| Crystal | System | Theory | Remark | Result |
|---|---|---|---|---|
| tricarbonyl(2,3-dimethylbutadiene)ruthenium adsorbed on Si(100)-(2×1), with one Cl on each dimer atom | coverage 0.85 per nm², intact | ωB97M-V//r2SCAN+rVV10 | not checked against measurements | adsorption energy (negative if bound) -0.58 eV |
| XeF₂/fluorinated m-HfO₂(1̄11) (18.3 F nm⁻²) | coverage 0.76 per nm², intact | rev-vdW-DF2//r2SCAN+rVV10 | not checked against measurements; the surface is metastable, as it has a lower form; a bond of the surface opens | adsorption energy (negative if bound) -0.74 eV |
| XeF₂ adsorbed on α-cristobalite SiO₂(101) with a mixed termination of 2.4 trimethylsiloxy and 2.4 OH nm⁻² | coverage 0.61 per nm², intact | r2SCAN+rVV10 | not checked against measurements; distant slab atoms move, so it may depend on the cell's size; one of several forms of this termination; at best metastable, as a reacted form is lower in r2SCAN+rVV10 | adsorption energy (negative if bound) -0.61 eV |
| MoOF2 adsorbed on Mo(110) | - | RPBE//rev-vdW-DF2 | the same calculation in rev-vdW-DF2 missed its lab check; some starts fell apart, so it may be short-lived | adsorption energy (negative if bound) -3.09 eV; formation energy (against Mo(s), HF(g), H2O(g) and H2(g)) -2.20 eV |